Calculations on thermal ALD of Ni2Si on Ni-terminated δ-Ni2Si(100) (axes b < a < c) from Ni(iPr-amd)2, then Si2H6 (doses: 10 Pa for 2 s then 100 Pa for 10 s, with 5 s purges, iPr-amd: N,N'-diisopropylacetamidinate) with a mean-field microkinetic model on RPBE//rev-vdW-DF2 (worse than guessing on published processes) (remark: this model missed its lab check; growth from the precursor alone may be false; the model has no sink for the precursor's carbon, so any that stays limits growth; saturation is unsure, as dense layers rebuild the surface; no growth of Ni2Si; that may be false, as this functional puts deposition too far uphill) yield a net GPC (Ni, 100 °C) of 0.00 atoms/nm², a net GPC (Si, 100 °C) of 0.00 atoms/nm², a net GPC (Ni, 200 °C) of 0.00 atoms/nm², a net GPC (Si, 200 °C) of 0.00 atoms/nm², a net GPC (Ni, 300 °C) of 0.00 atoms/nm² and a net GPC (Si, 300 °C) of 0.00 atoms/nm².